| Compound | Symmetry | System | Method | Result |
|---|---|---|---|---|
| Sc7Hf12TiMo4N24 | P1 | - | DFT (r2SCAN) | net magnetization 0.00 μB per atom |
| monoclinic Ba2CoSbO6 | C2/m, no. 12 | neutral O vacancy | r²SCAN+U | M_tot(with vacancy) − M_tot(pristine) 0.00 μ_B |
| orthorhombic CrSiO3 | Pnma, no. 62 | - | r²SCAN+U | average volume per atom 11.0 Å3/atom |
| tetragonal Ni5CuP4 | I-4m2, no. 119 | - | DFT (r2SCAN) | E_form -0.39 eV/atom |
| tetragonal Ac3Ni4Rh2B6C3 | I4/mmm, no. 139 | - | DFT (r2SCAN) | ρ_calc 8.86 g/cm3; formation energy with respect to competing phases 42 meV atom⁻¹; atomization energy per atom 6.00 eV/atom; Fermi-level density of states 0.26 per eV per atom |
| rhombohedral Tl2BaO2 | R-3m, no. 166 | - | r²SCAN+rVV10 | incompressibility 38 GPa |
| hexagonal Pt2CuB (10-11) surface | P63/mmc, no. 194 | - | DFT (r2SCAN) | surface energy σ 1.33 J m-2 |
| hexagonal Mg15Zn4O19 | P63, no. 173 | - | hybrid DFT (HSE06) | net magnetization 0.00 μB per atom |
| tetragonal Ba3TiO5 | I4/mcm, no. 140 | - | DFT (PBEsol) | E_form -2.99 eV/atom |
| Hf2Zr2N5H | C2 | - | DFT (PBEsol) | E_form -1.61 eV/atom |
| rhombohedral Zr6Ru6OsAl | R-3, no. 148 | - | DFT (r2SCAN) | average energy of a set of vacancies 2.53 eV |
| monoclinic PdSeO3 | P21/m, no. 11 | - | hybrid DFT (HSE06) | calculated E_g^dir 3.22 eV |